β-ZrF4 (-111) surface, reaction Zr* + F* + SiCl4(g) → ZrCl* + SiFCl3(g) at a top Zr atom (originally bonded to 6 F), 1.80 nm² surface cell; RPBE//r2SCAN+rVV10 (remark: not checked against measurements); reaction energy for uptake of the ligand -0.11 eV
a-HfO2 with an areal fluorine density of 6.7×10¹⁴ cm⁻², reaction Hf(CO)* + CO(g) → Hf(CO)2* at a top Hf atom (originally bonded to 5 F and 1 O), 1.19 nm² surface cell; RPBE//r2SCAN+rVV10 (remark: not checked against measurements; a state may be metastable; one patch of a glass that a learned potential made; the surface is metastable, as it has a lower form); reaction energy for uptake of the ligand 0.36 eV
α-cristobalite SiO2(101) slab with a surface concentration of 4.9 F atoms per nm², reaction Si* + F* + Htfac(g) → Si(tfac)* + HF(g) (tfac = trifluoroacetylacetonate) at a top Si atom (originally bonded to 3 O and 1 F), 1.63 nm² surface cell; RPBE//r2SCAN+rVV10 (remark: not checked against measurements); reaction energy for uptake of the ligand 1.37 eV
non-crystalline AlOF, reaction Al(acac)* + F* + Sn(acac)2(g) → Al(acac)2* + SnF(acac)(g) at a top Al atom (originally bonded to 4 F and 2 O), restructured surface, 1.39 nm² supercell; RPBE//r2SCAN+rVV10 (remark: not checked against measurements; a state may be metastable; one site of one small amorphous model); reaction energy for uptake of the ligand 1.18 eV
clean surface of amorphous Al2O3, reaction AlCl3(py)* + pyridine(g) → AlCl3(py)2* (py = pyridine) at a top Al atom (originally bonded to 3 O), 1.11 nm² surface cell; ωB97M-V//r2SCAN+rVV10 (remark: not checked against measurements; a state may be metastable; crowded by its periodic images; one patch of a glass that a learned potential made); reaction energy for uptake of the ligand -0.75 eV
five-coordinate site of α-AlF3(01-12), reaction AlBr* + F* + HBr(g) → AlBr2* + HF(g) at a top Al atom (originally bonded to 5 F), 1.92 nm² surface cell; rev-vdW-DF2//r2SCAN+rVV10 (remark: not checked against measurements; a state may be metastable); reaction energy for uptake of the ligand 0.61 eV
β-ZrF4 (100) surface, reaction ZrBr2* + F* + SiBr4(g) → ZrBr3* + SiFBr3(g) at a top Zr atom (originally bonded to 6 F), 1.54 nm² surface cell; rev-vdW-DF2//r2SCAN+rVV10 (remark: not checked against measurements; a state may be metastable); reaction energy for uptake of the ligand 0.18 eV
(01-12)-oriented InF3 surface, reaction In* + TMEDA(g) → In(TMEDA)* (TMEDA = tetramethylethylenediamine) at a top In atom (originally bonded to 6 F), 1.17 nm² surface cell; HSE06-D3(BJ)//r2SCAN+rVV10 (remark: not checked against measurements); reaction energy for uptake of the ligand -2.12 eV